Task: estimate the r2SCAN+rVV10 result for polar orthorhombic (Pca21) HfO2 with Be on 3.12% of the cation sites and compensating vacancies on 1.56% of the O sites ((111) film at 0% biaxial strain, one quasi-random Hf31BeO63 cell, single domain, axis 1 the long one and 3 along the polarization as counted from fluorite) (remark: not checked against measurements).
Answer: elastic constant C11 378 GPa, elastic constant C22 390 GPa, elastic constant C33 375 GPa, elastic constant C23 124 GPa, elastic constant C13 113 GPa and elastic constant C12 148 GPa

Task: estimate the r2SCAN result for wurtzite-type GaN doped with zinc on 2.08% of the cation sites and oxygen on 2.08% of the anion sites (stress-free, one quasi-random Ga47ZnN47O cell, single domain) (remark: not checked against measurements).
Answer: elastic constant C11 356 GPa, elastic constant C12 131 GPa, elastic constant C13 95 GPa, elastic constant C33 394 GPa and elastic constant C44 96 GPa